DFT results

When C₄H₃P₃ (space group Pc) is calculated with r²SCAN+D4, the directionally averaged hole effective mass (harmonic mean) is 2.025 m₀.

We ran LDA on As₄S₃Te₃ (space group Cm) and found that its directionally averaged hole effective mass (harmonic mean) is 0.277 m₀.

When Zr₃Mg₂O₈ (space group C2/m) is calculated with PBEsol (remark: doubtful), the directionally averaged hole effective mass (harmonic mean) is 1.802 m₀.

We ran PBEsol on Ta₂ScLuO₈ (space group P2) (remark: doubtful) and found that its directionally averaged hole effective mass (harmonic mean) is 2.076 m₀.

When CSe2 (space group P42/mnm) (at 2 GPa) is calculated with rVV10 (remark: doubtful), the directionally averaged hole effective mass (harmonic mean) is 0.578 m₀.

When cinnabar-type HgSe (space group P3221) (at 1 GPa) is calculated with LDA, the directionally averaged hole effective mass (harmonic mean) is 0.663 m₀. Experiment gives HgSe (zinc blende, F-43m) at ambient pressure a hole mass of 0.78 m_e.

We ran LDA on C₁₈H₁₈Br₂N₂O₂ (space group P1̄) (at 2 GPa) and found that its directionally averaged hole effective mass (harmonic mean) is 1.692 m₀.

We ran HSE06 on CuMgRbTe₂ (space group I4̄m2) (remark: doubtful) and found that its directionally averaged hole effective mass (harmonic mean) is 0.563 m₀.

When SnHf₃O₈ (space group P4̄m2) is calculated with r²SCAN (remark: doubtful), the directionally averaged hole effective mass (harmonic mean) is 1.796 m₀.

We ran MS1 on InAlSc₂S₆ (space group Cm) and found that its directionally averaged hole effective mass (harmonic mean) is 0.727 m₀.

We ran GLLB-SC on Mg₅CaSe₆ (space group C2/m) (biaxial ε_∥ = +1.6%, (100) plane) and found that its directionally averaged hole effective mass (harmonic mean) is 0.463 m₀.

We ran GAM on monoclinic zinc tungstate (remark: doubtful) and found that its directionally averaged hole effective mass (harmonic mean) is 2.221 m₀.

We ran WC on cubic perovskite sodium niobate (remark: doubtful) and found that its directionally averaged hole effective mass (harmonic mean) is 1.592 m₀.

We ran LAK on ZrSn2S4Se2 (space group Cm) and found that its directionally averaged hole effective mass (harmonic mean) is 0.485 m₀.

We ran rVV10 on C₁₈H₁₂F₄ (space group P1̄) (remark: doubtful: the cell isn't fully relaxed) and found that its directionally averaged hole effective mass (harmonic mean) is 0.579 m₀.

When Ga₃AlAg₄Se₈ (space group C2) is calculated with r²SCAN, the directionally averaged hole effective mass (harmonic mean) is 0.306 m₀.